Formula, Space group, System, Functional, Remark, Result
MnRhTeO6, P-31c, at 300 K, r²SCAN+U, "metallic, and in good metals electrons carry most of the heat; the lattice part leaves out scattering by electrons, so may be too high", lattice thermal conductivity (a) 13 W/(m K); lattice thermal conductivity (b) 13 W/(m K); lattice thermal conductivity (c) 5.3 W/(m K)
Pb₅Zr₃Ti₂O₁₅ (lead zirconium titanium oxide), Cmm2, -, DFT-r2SCAN, -, powder d 10.3 pm/V; largest d with pump and harmonic polarised alike 12.4 pm/V; Miller ratio 0.096 pm/V
D023-ZrGa₃, I4/mmm, -, DFT-r2SCAN, -, plasma energy (a) 5.5 eV; plasma energy (c) 3.6 eV
ErSCl, Pmmn, -, r²SCAN+rVV10, -, highest phonon frequency 358 cm-1; highest longitudinal phonon frequency at gamma 358 cm-1; mean phonon frequency 175 cm-1; Debye temperature of the mean phonon frequency 335 K; widest phonon gap 27 cm-1; zero point energy 32.5 meV/atom
In₆IrO₁₂ (indium iridium oxide), R3̄, -, DFT-r2SCAN, -, mean linear thermal expansion (1000 K) 8.0 ppm/K; mean linear thermal expansion (1300 K) 8.1 ppm/K
η-AuSn₄, Ccce, -, DFT-r2SCAN, -, rms displacement along one axis at 298 K (Au) 0.130 Å; rms displacement along one axis at 298 K (Sn) 0.134 Å
CdZnGe₂P₄, I4̄, -, DFT-r2SCAN, -, mean on site force constant (Cd) 112 N/m; mean on site force constant (Zn) 102 N/m; mean on site force constant (Ge) 208 N/m; mean on site force constant (P) 185 N/m
CuInHfS₃ (copper indium hafnium sulfide), Cmcm, -, DFT-r2SCAN, without LO-TO splitting, highest zone-center phonon frequency 347 cm⁻¹
Sr₂EuCu₂GaO₇, Ima2, -, DFT-r2SCAN, -, "rms displacement at 298 K (Cu, a) 0.092 Å; rms displacement at 298 K (Cu, b) 0.059 Å; rms displacement at 298 K (Cu, c) 0.059 Å; rms displacement at 298 K (Ga, a) 0.066 Å; rms displacement at 298 K (Ga, b) 0.080 Å; rms displacement at 298 K (Ga, c) 0.077 Å"
Cu₂ZnSiSe₃S, Cm, -, DFT-r2SCAN, -, elastic constant (C11) 124 GPa; elastic constant (C12) 38.8 GPa; elastic constant (C13) 61.7 GPa; elastic constant (C22) 131 GPa; elastic constant (C23) 61.8 GPa; elastic constant (C33) 103 GPa
IrPTe, Pbca, p-type transport, HSE06 with spin–orbit coupling, -, Seebeck coefficient at 300 K (doping 1e+18 per cm³) 577 μV/K; Seebeck coefficient at 300 K (doping 1e+19 per cm³) 380 μV/K; Seebeck coefficient at 300 K (doping 1e+20 per cm³) 191 μV/K; Seebeck coefficient at 300 K (doping 1e+21 per cm³) 51 μV/K
TmVO₄ (thulium vanadium oxide), I4₁/amd, at T = 300 K, DFT-r2SCAN, -, lattice thermal conductivity 7.5 W/(m K); isotopically pure lattice thermal conductivity 7.5 W/(m K); lattice thermal conductivity in 100 nm grains 5.3 W/(m K); lattice thermal diffusivity 3.1 mm²/s; isochoric heat capacity 2.40 MJ/(m³ K); heat capacity weighted anharmonic linewidth percent of frequency 2.2
high-temperature LaBO₃, -, negative charge carriers (e⁻), r²SCAN with spin–orbit coupling, -, highest power factor over relaxation time (300 K) 8.4 ×10¹⁰ W/(m K² s); highest power factor over relaxation time (600 K) 15 ×10¹⁰ W/(m K² s); highest power factor over relaxation time (900 K) 16 ×10¹⁰ W/(m K² s)
RbSbO₂, C2/c, -, DFT-r2SCAN, -, volume 21.1 Å³ per atom
Zn₄SeS₃, P4̄3m, at T = 600 K, DFT-r2SCAN, -, median free path (heat carriers) 120 nm; median speed (heat carriers) 2.8 km/s; median lifetime (heat carriers) 34 ps
CsRb₃Se₂ (cesium rubidium selenide), Pmc2₁, at T = 300 K, r²SCAN+rVV10, -, lattice thermal conductivity 0.48 W/(m K); isotopically pure lattice thermal conductivity 0.48 W/(m K); lattice thermal conductivity in 100 nm grains 0.43 W/(m K); lattice thermal diffusivity 0.45 mm²/s; isochoric heat capacity 1.05 MJ/(m³ K); heat capacity weighted anharmonic linewidth percent of frequency 6.0